We ran harmonic transition-state theory on r2SCAN+rVV10//rev-vdW-DF2 on CH2CCHC(CH2)O* → CH2C(O)CHCCH* + H* on Mo(110) (remark: the same calculation in rev-vdW-DF2 missed its lab check on barriers) and found that its log10 of the forward rate constant in s⁻¹ (200 °C) is 10.1, its log10 of the forward rate constant in s⁻¹ (300 °C) is 10.7, its log10 of the forward rate constant in s⁻¹ (400 °C) is 11.1 and its log10 of the backward rate constant in s⁻¹ (300 °C, per site at unit coverages) is 2.6.

When dissociation of adsorbed cyclo[CCCH2CH2CHCHCH2CH2] into cyclo[CCCH2CH2CHCHCH2CH]* and H* on Ru(0001) is calculated with harmonic transition-state theory on r2SCAN+rVV10//rev-vdW-DF2 (remark: the same calculation in rev-vdW-DF2 missed its lab check on barriers), the log10 of the forward rate constant in s⁻¹ (200 °C) is 11.1, the log10 of the forward rate constant in s⁻¹ (300 °C) is 11.4, the log10 of the forward rate constant in s⁻¹ (400 °C) is 11.7 and the log10 of the backward rate constant in s⁻¹ (300 °C, per site at unit coverages) is 7.2.